{"compound": "Ac₂Ga₂Te", "space_group": "R3̄m", "method": "Boltzmann equation in r²SCAN+D4", "share of the lattice thermal conductivity that is tunnelling between modes at 300 K by the Boltzmann equation in r2SCAN [%]": 1.00, "mean width of the phonons, as a share of their frequency, at 300 K by the Boltzmann equation in r2SCAN [%]": 0.90}
{"compound": "NaCl-type BaTe", "method": "Boltzmann equation in r²SCAN+rVV10", "share of the lattice thermal conductivity that is tunnelling between modes at 300 K by the Boltzmann equation in r2SCAN [%]": 0.48, "ratio of the best direction's lattice thermal conductivity to the worst's at 300 K by the Boltzmann equation in r2SCAN": 1.00, "lattice thermal conductivity in its worst direction at 300 K by the Boltzmann equation in r2SCAN [W/(m K)]": 9.78, "mean width of the phonons, as a share of their frequency, at 300 K by the Boltzmann equation in r2SCAN [%]": 0.86, "mean lattice thermal conductivity in r2SCAN with dispersion forces at 300 K [W/(m K)]": 9.78}
{"compound": "zinc-blende BeS", "space_group": "F-43m", "method": "Boltzmann equation in r²SCAN", "share of the lattice thermal conductivity that is tunnelling between modes at 300 K by the Boltzmann equation in r2SCAN [%]": 0.50, "ratio of the best direction's lattice thermal conductivity to the worst's at 300 K by the Boltzmann equation in r2SCAN": 1.00, "lattice thermal conductivity in its worst direction at 300 K by the Boltzmann equation in r2SCAN [W/(m K)]": 149.96, "mean width of the phonons, as a share of their frequency, at 300 K by the Boltzmann equation in r2SCAN [%]": 0.31, "mean lattice thermal conductivity in r2SCAN at 300 K [W/(m K)]": 150.0}
{"compound": "Y3ScO6", "space_group": "R-3", "method": "Boltzmann equation in r²SCAN+rVV10", "share of the lattice thermal conductivity that is tunnelling between modes at 300 K by the Boltzmann equation in r2SCAN [%]": 4.00, "ratio of the best direction's lattice thermal conductivity to the worst's at 300 K by the Boltzmann equation in r2SCAN": 1.12, "lattice thermal conductivity in its worst direction at 300 K by the Boltzmann equation in r2SCAN [W/(m K)]": 12.42, "mean width of the phonons, as a share of their frequency, at 300 K by the Boltzmann equation in r2SCAN [%]": 1.30, "mean lattice thermal conductivity at 300 K by the Boltzmann equation in r2SCAN [W/(m K)]": 13.45}
{"compound": "AgHg2AlTe4", "space_group": "I-42m", "method": "Boltzmann equation in r²SCAN+rVV10", "share of the lattice thermal conductivity that is tunnelling between modes at 300 K by the Boltzmann equation in r2SCAN [%]": 18.18, "ratio of the best direction's lattice thermal conductivity to the worst's at 300 K by the Boltzmann equation in r2SCAN": 1.35, "lattice thermal conductivity in its worst direction at 300 K by the Boltzmann equation in r2SCAN [W/(m K)]": 0.44, "mean width of the phonons, as a share of their frequency, at 300 K by the Boltzmann equation in r2SCAN [%]": 7.55, "mean lattice thermal conductivity at 300 K by the Boltzmann equation in r2SCAN [W/(m K)]": 0.54}
{"compound": "corundum-type Mg₄Ta₂O₉", "method": "Boltzmann equation in r²SCAN", "share of the lattice thermal conductivity that is tunnelling between modes at 300 K by the Boltzmann equation in r2SCAN [%]": 6.66, "ratio of the best direction's lattice thermal conductivity to the worst's at 300 K by the Boltzmann equation in r2SCAN": 1.13, "lattice thermal conductivity in r2SCAN at 300 K in the worst direction [W/(m K)]": 7.55, "mean width of the phonons, as a share of their frequency, at 300 K by the Boltzmann equation in r2SCAN [%]": 1.62, "mean lattice thermal conductivity at 300 K by the Boltzmann equation in r2SCAN [W/(m K)]": 7.87}
{"compound": "K2NaAlP2", "space_group": "Ibam", "method": "Boltzmann equation in r²SCAN", "share of the lattice thermal conductivity that is tunnelling between modes at 300 K by the Boltzmann equation in r2SCAN [%]": 5.69, "ratio of the best direction's lattice thermal conductivity to the worst's at 300 K by the Boltzmann equation in r2SCAN": 2.33, "lattice thermal conductivity in its worst direction at 300 K by the Boltzmann equation in r2SCAN [W/(m K)]": 1.65, "mean width of the phonons, as a share of their frequency, at 300 K by the Boltzmann equation in r2SCAN [%]": 1.85, "mean lattice thermal conductivity in r2SCAN at 300 K [W/(m K)]": 2.7}
{"compound": "Cs₂GeSe₃", "space_group": "C2/m", "method": "Boltzmann equation in r²SCAN+rVV10", "share of the lattice thermal conductivity that is tunnelling between modes at 300 K by the Boltzmann equation in r2SCAN [%]": 24.63, "ratio of the best direction's lattice thermal conductivity to the worst's at 300 K by the Boltzmann equation in r2SCAN": 2.34, "lattice thermal conductivity in its worst direction at 300 K by the Boltzmann equation in r2SCAN [W/(m K)]": 0.27, "mean width of the phonons, as a share of their frequency, at 300 K by the Boltzmann equation in r2SCAN [%]": 6.46, "mean lattice thermal conductivity at 300 K by the Boltzmann equation in r2SCAN [W/(m K)]": 0.45}
{"compound": "Cu₂MgSnTe₄", "space_group": "I4̄2m", "method": "Boltzmann equation in r²SCAN+rVV10", "share of the lattice thermal conductivity that is tunnelling between modes at 300 K by the Boltzmann equation in r2SCAN [%]": 1.22, "ratio of the best direction's lattice thermal conductivity to the worst's at 300 K by the Boltzmann equation in r2SCAN": 1.26, "lattice thermal conductivity in its worst direction at 300 K by the Boltzmann equation in r2SCAN [W/(m K)]": 5.09, "mean width of the phonons, as a share of their frequency, at 300 K by the Boltzmann equation in r2SCAN [%]": 1.54, "mean lattice thermal conductivity at 300 K by the Boltzmann equation in r2SCAN [W/(m K)]": 5.98}
{"compound": "In3AlAs4", "space_group": "P-43m", "method": "Boltzmann equation in r²SCAN", "share of the lattice thermal conductivity that is tunnelling between modes at 300 K by the Boltzmann equation in r2SCAN [%]": 0.84, "ratio of the best direction's lattice thermal conductivity to the worst's at 300 K by the Boltzmann equation in r2SCAN": 1.00, "lattice thermal conductivity in its worst direction at 300 K by the Boltzmann equation in r2SCAN [W/(m K)]": 17.45, "mean width of the phonons, as a share of their frequency, at 300 K by the Boltzmann equation in r2SCAN [%]": 0.58, "mean lattice thermal conductivity in r2SCAN at 300 K [W/(m K)]": 17.45}
{"compound": "Mg₂TeSe", "space_group": "R3m", "method": "Boltzmann equation in r²SCAN", "share of the lattice thermal conductivity that is tunnelling between modes at 300 K by the Boltzmann equation in r2SCAN [%]": 0.45, "ratio of the best direction's lattice thermal conductivity to the worst's at 300 K by the Boltzmann equation in r2SCAN": 1.25, "lattice thermal conductivity in its worst direction at 300 K by the Boltzmann equation in r2SCAN [W/(m K)]": 11.32, "mean width of the phonons, as a share of their frequency, in r2SCAN at 300 K [%]": 0.8, "mean lattice thermal conductivity at 300 K by the Boltzmann equation in r2SCAN [W/(m K)]": 13.19}
{"compound": "LuAlO₃ perovskite", "method": "Boltzmann equation in r²SCAN", "share of the lattice thermal conductivity that is tunnelling between modes at 300 K by the Boltzmann equation in r2SCAN [%]": 4.66, "ratio of the best direction's lattice thermal conductivity to the worst's at 300 K by the Boltzmann equation in r2SCAN": 1.12, "lattice thermal conductivity in r2SCAN at 300 K in the worst direction [W/(m K)]": 10.28, "mean width of the phonons, as a share of their frequency, at 300 K by the Boltzmann equation in r2SCAN [%]": 1.39, "mean lattice thermal conductivity at 300 K by the Boltzmann equation in r2SCAN [W/(m K)]": 11.06, "experiment": "thermal conductivity = 11 W/(m K) (perovskite, 298 K, undoped, average of literature values)"}
{"compound": "PrLuSe3", "space_group": "Cmcm", "method": "Boltzmann equation in r²SCAN", "share of the lattice thermal conductivity that is tunnelling between modes at 300 K by the Boltzmann equation in r2SCAN [%]": 6.00, "ratio of the best direction's lattice thermal conductivity to the worst's at 300 K by the Boltzmann equation in r2SCAN": 1.81, "lattice thermal conductivity in r2SCAN at 300 K in the worst direction [W/(m K)]": 1.63, "mean width of the phonons, as a share of their frequency, at 300 K by the Boltzmann equation in r2SCAN [%]": 1.73, "mean lattice thermal conductivity at 300 K by the Boltzmann equation in r2SCAN [W/(m K)]": 2.08}
{"compound": "Ag2ZnGeTe4", "space_group": "I-4", "method": "Boltzmann equation in r²SCAN+rVV10", "share of the lattice thermal conductivity that is tunnelling between modes at 300 K by the Boltzmann equation in r2SCAN [%]": 7.17, "ratio of the best direction's lattice thermal conductivity to the worst's at 300 K by the Boltzmann equation in r2SCAN": 1.02, "lattice thermal conductivity in its worst direction at 300 K by the Boltzmann equation in r2SCAN [W/(m K)]": 1.24, "mean width of the phonons, as a share of their frequency, at 300 K by the Boltzmann equation in r2SCAN [%]": 3.97, "mean lattice thermal conductivity at 300 K by the Boltzmann equation in r2SCAN [W/(m K)]": 1.26, "mean lattice thermal conductivity in r2SCAN with dispersion forces at 300 K in grains of 20 nm [W/(m K)]": 0.557}
{"compound": "Ga₂AlTe₃", "space_group": "C2/m", "method": "Boltzmann equation in r²SCAN+rVV10", "remark": "relaxed again to an a axis 6% shorter than its try's", "share of the lattice thermal conductivity that is tunnelling between modes at 300 K by the Boltzmann equation in r2SCAN [%]": 0.87, "ratio of the best direction's lattice thermal conductivity to the worst's at 300 K by the Boltzmann equation in r2SCAN": 10.63, "lattice thermal conductivity in its worst direction at 300 K by the Boltzmann equation in r2SCAN [W/(m K)]": 0.98, "mean width of the phonons, as a share of their frequency, at 300 K by the Boltzmann equation in r2SCAN [%]": 0.86}
{"compound": "monoclinic ZnAs₂", "method": "Boltzmann equation in r²SCAN", "share of the lattice thermal conductivity that is tunnelling between modes at 300 K by the Boltzmann equation in r2SCAN [%]": 1.98, "ratio of the best direction's lattice thermal conductivity to the worst's at 300 K by the Boltzmann equation in r2SCAN": 1.31, "lattice thermal conductivity in its worst direction at 300 K by the Boltzmann equation in r2SCAN [W/(m K)]": 9.36, "mean width of the phonons, as a share of their frequency, in r2SCAN at 300 K [%]": 1.0, "mean lattice thermal conductivity at 300 K by the Boltzmann equation in r2SCAN [W/(m K)]": 10.42}